Computed values

1. F6K2NaPb in P21/c: DFT-r2SCAN mh* along b 5.3 mₑ, hole effective mass along the a axis 7.1 mₑ, hole effective mass mh* normal to the (001) plane 38 mₑ
2. C6H34B20N2O2 in P-1: r2SCAN+rVV10 DOS effective mass md* of the conduction band 13 mₑ, effective density of states in the conduction band at 300 K 1.2e+21 cm⁻³, CB1–CB2 separation 0.93 eV, effective mass of holes 19 mₑ, effective hole mass for density of states calculations 10 mₑ, valence band effective density of states Nv at 300 K 8.2e+20 cm⁻³
3. GdKO2 in P63/mmc: DFT-r2SCAN me* (∥ ab) 0.99 mₑ, electron mass parallel to the c-axis 0.85 mₑ
4. Cs3F6Hg in P21/c: DFT-HSE06 calculated energy gap 1.53 eV
5. NaO6PbTi2 in C2/c: DFT-r2SCAN average Bader volume per Na atom 9.4 Å^3, average Bader volume per Pb atom 17.5 Å^3, average Bader volume per Ti atom 8.5 Å^3, average Bader volume per O atom 17.7 Å^3
6. NbRhTaTi in F-43m: DFT-r2SCAN plasma frequency ωp 4.62 eV, √⟨v_F²⟩ 3.82 ×10⁵ m/s, product of resistivity and mean free path 10.3 ×10⁻¹⁶ Ω m²
7. Al2CaMg2N4 in Cm: r2SCAN+SOC valence-band spin-splitting energy 3 meV, spin splitting of the conduction band 0.00 meV
8. Ta2Sn in I4/mmm: DFT-r2SCAN ε2 at 3 eV excluding the intraband (Drude) term 16, ε2 at 5 eV excluding the intraband (Drude) term 16
9. Se2SnV in P63/mmc: DFT-r2SCAN size of the spin moment per vanadium atom with spin-orbit interaction included 1.23 μ_B
10. As2CaIn2 in R-3m: r2SCAN+rVV10 band-gap shift per unit pressure 99.7 meV/GPa, calculated band gap volume deformation potential -5.49 eV, calculated change in the smallest direct energy gap per unit volumetric strain -5.49 eV, inverse volume compressibility 55.1 GPa
11. Ba4RhSn in C2/c: DFT-r2SCAN worst-axis resistivity scaling figure of merit ρ0 × λ 105 ×10⁻¹⁶ Ω m², degree of spin polarization of the current 24 %
12. Br6GeMnTl2 in R-3: r2SCAN+U+rVV10 average Bader volume per Tl atom 32.8 Å^3, average Bader volume per Mn atom 12.0 Å^3, average Bader volume per Ge atom 16.9 Å^3, average Bader volume per Br atom 34.5 Å^3